Calculated properties

Q: What does r2SCAN give for Rh3Pd3In2Si [P-62m, No. 189]?
A: The ΔHf is -0.5 eV per atom.

Task: estimate the r2SCAN result for lacroixite (NaAl(PO4)F).
Answer: ΔHf -3.0 eV per atom

Q: What does r²SCAN+rVV10 give for La2Os2S [P63/mmc, No. 194]?
A: The ΔHf is -1.0 eV per atom.

Q: What does r2SCAN give for Zr2VCo3 [R-3m, No. 166]?
A: The ΔHf is -0.2 eV per atom.

Task: estimate the r2SCAN result for Heusler Fe2TiSn.
Answer: ΔHf -0.1 eV per atom

Q: What does r2SCAN give for BC2P [I-42d, No. 122]?
A: The ΔHf is -0.1 eV per atom.

Q: What does r2SCAN give for Li5CuS3 [Imm2, No. 44]?
A: The ΔHf is -1.3 eV per atom.

Q: What does r²SCAN+rVV10 give for Sr3Tc2O7 [I4/mmm, No. 139]?
A: The ΔHf is -2.6 eV per atom.

Task: estimate the r2SCAN result for CsCuHfS3 [Cmcm, No. 63].
Answer: ΔHf -1.5 eV per atom

Task: estimate the r2SCAN result for CrB [I41/amd].
Answer: ΔHf 0.5 eV per atom
Experiment gives CrB (orthorhombic, Cmcm) a formation enthalpy of -75.4 kJ/mol.

Task: estimate the r2SCAN result for Bi3O3(OH)F2 [Cm, No. 8] (spin-unpolarized).
Answer: ΔHf -1.6 eV per atom

Q: What does r²SCAN+rVV10 give for Ti6Os2Be [I4/mmm]?
A: The ΔHf is -0.4 eV per atom.

Q: What does r²SCAN+rVV10 give for BaFe2Cl8 [I-4, No. 82]?
A: The ΔHf is -1.6 eV per atom.

Task: estimate the r²SCAN+rVV10 result for CrThS3 [Pnma, No. 62].
Answer: ΔHf -1.8 eV per atom

Q: What does r2SCAN give for Li2MoSn6 [I4/m, No. 87]?
A: The ΔHf is 0.0 eV per atom.

Task: estimate the r²SCAN+rVV10 result for PbMg2I6 [P-31m, No. 162].
Answer: ΔHf -1.0 eV per atom

Task: estimate the PBE result for sodium tetrahydridoborate [Cc, No. 9].
Answer: ΔHf -0.3 eV per atom
When NaBH4 (I, Fm-3m) is measured, the formation enthalpy is -43.82 kcal/mol.

Task: estimate the r2SCAN result for HfNbN2 [P4/mmm, No. 123] (spin-unpolarized).
Answer: ΔHf -1.5 eV per atom

Task: estimate the r2SCAN result for Zr2Cu6P5 [R-3m, No. 166].
Answer: ΔHf -0.6 eV per atom

Q: What does r2SCAN give for Lu2AuO2Br3 [P-1, No. 2]?
A: The ΔHf is -2.4 eV per atom.

Q: What does r²SCAN+U give for Ac2NiTcO6 [P21]?
A: The ΔHf is -2.7 eV per atom.

Q: What does r2SCAN give for GdPt4In [C2221, No. 20]?
A: The ΔHf is -0.9 eV per atom.

Q: What does r2SCAN give for CuMn2F6 [C2, No. 5]?
A: The ΔHf is -2.5 eV per atom.

Q: What does r2SCAN give for KZnAs [P-6m2]?
A: The ΔHf is -0.6 eV per atom.